Simulation summary

KBiGeS3 (space group P21/m) by r²SCAN shifted to the HSE06 gap+SOC => refractive index in the long-wavelength limit 2.95, ε_inf 8.68, n at 589 nm 3.64, double refraction at long wavelengths 0.689, double refraction for 589 nm light 1.551, photon energy at which the direct absorption coefficient reaches 1 μm⁻¹ 1.50 eV
CuGaSnSe4 (space group I-4) by r²SCAN+rVV10 shifted to the HSE06 gap => refractive index in the long-wavelength limit 2.92, ε_inf 8.51, n at 589 nm 3.44, double refraction at long wavelengths 0.036, double refraction for 589 nm light 0.017, photon energy at which the direct absorption coefficient reaches 1 μm⁻¹ 1.43 eV